First-principles data

[DFT (r2SCAN)] Y₂Mg₃Cu₉ (space group No. 21): real part ε_1 of the complex permittivity for 633 nm light = -13, Im(ε) at 633 nm = 11
[r2SCAN+rVV10] PdInBi (space group No. 63): real part ε_1 of the complex permittivity for 633 nm light = -10, Im(ε) at 633 nm = 24
[DFT (r2SCAN)] Sc5Mg4Ag (space group P4/mmm): real part ε_1 of the complex permittivity for 633 nm light = -3.3, Im(ε) at 633 nm = 17
[DFT (r2SCAN)] YPd9Ag2 (space group P4/mmm): real part ε_1 of the complex permittivity for 633 nm light = -8.3, Im(ε) at 633 nm = 17
[DFT (r2SCAN)] YScRu (space group No. 189): real part ε_1 of the complex permittivity for 633 nm light = 4.4, Im(ε) at 633 nm = 25
[DFT (r2SCAN)] Ca₄RuAg (space group No. 15): real part ε_1 of the complex permittivity for 633 nm light = -8.0, Im(ε) at 633 nm = 11
[DFT (r2SCAN)] Sc₄IrPt₃ (space group No. 47): real part ε_1 of the complex permittivity for 633 nm light = -7.8, Im(ε) at 633 nm = 8.5
[DFT (r2SCAN)] Zr2GeTe (space group R3m): real part ε_1 of the complex permittivity for 633 nm light = 6.1, Im(ε) at 633 nm = 17
[DFT (r2SCAN)] Ca2AuSn3 (space group Fmmm): real part ε_1 of the complex permittivity for 633 nm light = 8.7, Im(ε) at 633 nm = 27
[DFT (r2SCAN)] BaAg2Au9 (space group R-3m): real part ε_1 of the complex permittivity for 633 nm light = -8.2, Im(ε) at 633 nm = 14
[DFT (r2SCAN)] Hf₃Zr₄TaN₈ (space group No. 166): real part ε_1 of the complex permittivity for 633 nm light = -17, Im(ε) at 633 nm = 2.7
[r2SCAN+rVV10] NbNi₂TeSe₂ (space group No. 11): real part ε_1 of the complex permittivity for 633 nm light = 8.6, Im(ε) at 633 nm = 14
[DFT (r2SCAN)] Mg₂Ir₂AgZn₅ (space group No. 127): real part ε_1 of the complex permittivity for 633 nm light = -7.5, Im(ε) at 633 nm = 18
[DFT (r2SCAN)] CaMg₃Al₂ (space group No. 12): real part ε_1 of the complex permittivity for 633 nm light = -17, Im(ε) at 633 nm = 27
[DFT (r2SCAN)] MgZrNiIr (space group No. 216): real part ε_1 of the complex permittivity for 633 nm light = 1.3, Im(ε) at 633 nm = 9.7
[r2SCAN+rVV10] La₂Al₂Se (space group No. 166): real part ε_1 of the complex permittivity for 633 nm light = -2.3, Im(ε) at 633 nm = 13